PBEsol run on RhNiCu2Al4 in Imm2 finished: E_form = -0.56 eV/atom
HSE06+D3 run on Mg2CdCl6 in C2/m finished: calculated Eg^dir = 5.757 eV
PBEsol run on ZrGaAl2 in P4/mmm finished: bulk modulus B = 106 GPa
GFN1-xTB (tight binding) run on MgPb3Se2Te2 in R3m, -2% biaxial strain in the (10-10) plane finished: strain energy Es = 5.828 meV/atom, mean biaxial stress (tension positive) = -1.775 GPa
r2SCAN run on KNiO6I in P312 finished: calculated VBM–CBM gap = 1.69 eV
r2SCAN run on Ba2Ni2Al in Immm finished: density of states N(E) averaged over approximately EF ± 0.2 eV = 0.738 states/eV per atom
HSE06 run on ScAlTa2O8 in P2 finished: strong-absorption edge at α = 10 × 10⁴ cm⁻¹ = 5.846 eV, power reflection coefficient at 589 nm = 13.56 %, refractive index at 589 nm = 2.166, optical constant k at λ = 589 nm = 0.000, refractive index at 193 nm = 3.192, optical constant k at λ = 193 nm = 0.828
r²SCAN+D3(BJ) run on In3AlN3P in P3m1 (remark: doubtful: it includes the strain energy of another functional's geometry) finished: E_form = -0.32 eV/atom